We ran PBEsol on a neutral vacant Ta site (11-fold site) in hexagonal Ga5Ta6 (P63/mmc) (44-atom cell, Ta-rich) and found that its E_form is 2.45 eV.

When the neutral Ba self-interstitial in orthorhombic AgBaS2SeY (Cmcm) (36-atom cell, from the pure elements) is calculated with MACE-MPA-0+D3(BJ) (machine-learned potential), the E_form is 1.23 eV.

We ran PBEsol on a neutral vacant Ga site in hexagonal C2GaTa3 (P63/mmc) (48-atom cell, from the pure elements) and found that its E_form is 3.14 eV.

When a neutral Ge-on-Sn antisite defect in trigonal Ge10SiSn (P3m1) (48-atom cell, from the pure elements) is calculated with BEEF-vdW (remark: doubtful: it includes the strain energy of another functional's geometry), the E_form is -0.53 eV.

When a neutral O interstitial in Ta2W3Mo3 (Pmm2) (32-atom cell, from the pure elements) is calculated with PBEsol, the E_form is -0.71 eV.

We ran r2SCAN+SOC on a neutral vacant Te site (site 2 of 2) in triclinic SbSi2Te3Y6 (P-1) (36-atom cell, from the pure elements) (remark: doubtful: it includes the strain energy of another functional's geometry) and found that its E_form is 4.32 eV.

We ran HSE06 on a neutral Cu-on-U antisite defect in cubic Cu5U (F-43m) (24-atom cell, U-rich) (remark: doubtful: it includes the strain energy of another functional's geometry) and found that its E_form is -4.75 eV.

When a neutral vacant S site (3-fold site) in rhombohedral GeMn4S8 (R-3m) (26-atom cell, from the pure elements) is calculated with PET-OMat-S (machine-learned potential), the E_form is 1.15 eV.

We ran r2SCAN on a neutral Au-on-Pd antisite defect in rhombohedral AuCa2Pd3 (R-3m) (24-atom cell, from the pure elements) and found that its E_form is -0.06 eV.

We ran r2SCAN on a neutral vacant Pd site (site 4 of 5) in tetragonal GaMnPd14 (P4/mmm) (32-atom cell, from the pure elements) and found that its E_form is 1.07 eV.

We ran WC on a neutral Te-on-Sn antisite in PbSnSeTe (P2/m) (32-atom cell, from the pure elements) (remark: doubtful: it includes the strain energy of another functional's geometry) and found that its E_form is 1.48 eV.

We ran PBEsol on a neutral Au-on-Al antisite defect (site 2 of 3) in tetragonal AgAl4Au3La2 (P-4m2) (30-atom cell, from the pure elements) and found that its E_form is 0.88 eV.